Calculations on gaseous NHSiMe3 (name: trimethylsilylaminyl radical) with PBE0-D3(BJ)//ωB97X-D3(BJ) (remark: not checked against measurements) yield a vertical ionization energy of 9.41 eV, an adiabatic ionization energy (the cation is rearranged) of 5.63 eV, a vertical electron affinity of 1.19 eV and an anion vertical detachment energy of 2.00 eV.

Calculations on gaseous SiCl2(NH2) (name: amidodichlorosilicon) with B2GP-PLYP-D3(BJ)//ωB97X-D3(BJ) (remark: not checked against measurements) yield a vertical ionization energy of 8.22 eV, an adiabatic ionization energy of 6.96 eV, a vertical electron affinity of 1.08 eV, an adiabatic electron affinity of 2.16 eV and an anion vertical detachment energy of 3.20 eV.

Calculations on gaseous RuBr2(CO) (name: dibromo(carbonyl)ruthenium) with ωB97M-V//ωB97X-D3(BJ) (remark: not checked against measurements) yield a vertical ionization energy of 9.33 eV, a vertical electron affinity of 3.10 eV, an adiabatic electron affinity of 3.23 eV and an anion vertical detachment energy of 3.37 eV.

With r2SCAN-D4//ωB97X-D3(BJ), we obtain for gaseous Zr(NMe2)(OH)2 (name: (dimethylamido)dihydroxozirconium) (remark: not checked against measurements) a vertical ionization energy of 5.97 eV, an adiabatic ionization energy of 5.88 eV and a vertical electron affinity of -0.01 eV.

With ωB97M-V//ωB97X-D3(BJ), we obtain for gaseous Ti(C5Me5)(OMe) (name: methoxo(pentamethylcyclopentadienyl)titanium) (remark: not checked against measurements) a vertical ionization energy of 5.56 eV and an adiabatic ionization energy of 5.48 eV.

Calculations on gaseous CH3Cl (name: chloromethane) with CCSD(T)//ωB97X-D3(BJ) yield a vertical ionization energy of 11.35 eV and an adiabatic ionization energy of 11.21 eV.

With CCSD(T)//ωB97X-D3(BJ), we obtain for gaseous AlCl3(PH3) (name: trichloro(phosphine)aluminium) (remark: not checked against measurements) a vertical ionization energy of 11.19 eV, an adiabatic electron affinity of 0.65 eV and an anion vertical detachment energy of 1.97 eV.

Calculations on gaseous GaMe(NiPr2) (name: (diisopropylamido)(methyl)gallium) with PBE0-D3(BJ)//ωB97X-D3(BJ) (remark: not checked against measurements) yield a vertical ionization energy of 6.98 eV, an adiabatic ionization energy of 5.43 eV, a vertical electron affinity of 0.66 eV, an adiabatic electron affinity of 1.16 eV and an anion vertical detachment energy of 1.47 eV.

With r2SCAN-D4//ωB97X-D3(BJ), we obtain for gaseous PtMe3 (name: trimethylplatinum) (remark: not checked against measurements) a vertical ionization energy of 7.37 eV, an adiabatic ionization energy of 6.50 eV, a vertical electron affinity of 0.83 eV, an adiabatic electron affinity of 1.75 eV and an anion vertical detachment energy of 2.39 eV.

With CCSD(T)//ωB97X-D3(BJ), we obtain for gaseous TeMe (name: methyltellurium) (remark: not checked against measurements) a vertical ionization energy of 8.32 eV, an adiabatic ionization energy of 8.33 eV, a vertical electron affinity of 1.64 eV, an adiabatic electron affinity of 1.67 eV and an anion vertical detachment energy of 1.68 eV.

With PBE0-D3(BJ)//ωB97X-D3(BJ), we obtain for gaseous TeO2Cl2 (name: dichlorodioxotellurium) (remark: not checked against measurements) a vertical ionization energy of 11.52 eV, an adiabatic ionization energy of 10.97 eV, a vertical electron affinity of 2.32 eV and an anion vertical detachment energy of 5.15 eV.

Calculations on gaseous V(iPr)Cl3 (name: trichloro(isopropyl)vanadium) with r2SCAN-D4//ωB97X-D3(BJ) (remark: not checked against measurements) yield a vertical ionization energy of 8.12 eV, an adiabatic ionization energy (the cation is rearranged) of 8.53 eV, a vertical electron affinity of 2.34 eV, an adiabatic electron affinity of 2.83 eV and an anion vertical detachment energy of 3.19 eV.

Calculations on gaseous SiCl2(AsH3) (name: (arsine)dichlorosilicon) with B2GP-PLYP-D3(BJ)//ωB97X-D3(BJ) (remark: not checked against measurements) yield a vertical ionization energy of 8.57 eV, an adiabatic ionization energy of 7.80 eV, an adiabatic electron affinity (the anion is in loosely held pieces) of 1.10 eV and an anion vertical detachment energy (the anion is in loosely held pieces) of 1.52 eV.

With PBE0-D3(BJ)//ωB97X-D3(BJ), we obtain for gaseous PtCl2(CO)2 (name: dicarbonyldichloroplatinum) (remark: not checked against measurements) a vertical ionization energy of 10.03 eV, an adiabatic ionization energy of 9.65 eV, a vertical electron affinity of 1.21 eV, an adiabatic electron affinity of 1.89 eV and an anion vertical detachment energy of 3.00 eV.

Calculations on gaseous W(OMe)2 (name: dimethoxotungsten) with r2SCAN-D4//ωB97X-D3(BJ) (remark: not checked against measurements; a ground state's spin is unsure) yield a vertical ionization energy of 6.14 eV and an adiabatic ionization energy of 6.11 eV.

Calculations on gaseous Hf(vinyl)Cl3 (name: trichloro(vinyl)hafnium) with CCSD(T)//ωB97X-D3(BJ) (remark: not checked against measurements) yield a vertical ionization energy of 10.71 eV, an adiabatic ionization energy of 9.54 eV, a vertical electron affinity of 0.51 eV, an adiabatic electron affinity of 0.91 eV and an anion vertical detachment energy of 1.69 eV.